Computed values

* ScNi2Pt2Au (Imm2): r2SCAN+rVV10 (remark: doubtful: the cell and its end members may not have kept one structure) energy of mixing from ScNi4Au and ScPt4Au in the F-43m structure -73.53 meV/atom
* LaPtPdIn, (10-10) film, about 8 Å thick, with Y for the outermost La: r²SCAN work function 3.78 eV
* TiRu2Ni2Al3 (Cm): GGA-PBEsol (remark: doubtful: it relaxed to a cell whose proportions differ from the given one's by over 8%) density of states within about 0.4 eV of the Fermi level 0.453 states/eV per atom
* SnGe11 (C222), Sn_Ge× center (site 5 of 5), 24-atom cell: r²SCAN density of states within about 0.4 eV of the Fermi level 0.033 states/eV per atom
* CaIrInGa2Al (Pmma), (001) slab, 21.3 Å film: SevenNet-l3i5 (machine-learned potential) surface energy 0.50 J/m²
* ordered Na0.5Li0.5PoSeS (F222): GGA-PBEsol density of states within about 0.4 eV of the Fermi level 0.231 states/eV per atom, energy of mixing from NaPoSeS and LiPoSeS in the I-4m2 structure 3.153 meV/atom
* Sc3Sb2Te (P63/mmc), Te_i× center, 48-atom cell: LDA density of states within about 0.4 eV of the Fermi level 0.428 states/eV per atom
* WMo2SSe5 (Cm), freestanding sheet, 1 layer: rev-vdW-DF2 hole mass (harmonic mean over directions) 0.589 m_e
* Sc2Al3Ge2 (C2/m): HSE06 calculated band gap 0.00 eV
* Zr3Ti2Zn, (110) thin film, about 9 Å thick, with V for the outermost Ti: HSE06 calculated band gap 0.00 eV
* HfAg, (001) thin film, about 13 Å thick, with Ti for the outermost Hf: r²SCAN density of states within about 0.2 eV of the Fermi level 0.493 states/eV per atom, spin polarisation near the Fermi level -10.11 %, largest spin moment on one atom 1.119 μB
* Ga5N3P2 (R3m): mBEEF density of states within about 0.4 eV of the Fermi level 0.043 states/eV per atom
* CuIn2Sb2 (P21/c), (001) slab, 8.4 Å film: GGA-PBEsol surface energy 0.47 J/m²
* TaMoFe4 (P-3m1), (10-10) surface, 4.0 Å film: HSE06 density of states within about 0.2 eV of the Fermi level 0.402 states/eV per atom, spin polarisation near the Fermi level -13.95 %, largest spin moment on one atom 3.245 μB
* Ti4CP2N (P-3m1), (11-20) surface, 7.8 Å film: GGA-PBEsol density of states within about 0.2 eV of the Fermi level 0.456 states/eV per atom
* Fe5Pt2Ni5 (C2/m): GGA-PBEsol density of states within about 0.4 eV of the Fermi level 0.968 states/eV per atom, spin polarisation near the Fermi level -40.56 %, largest spin moment on one atom 2.717 μB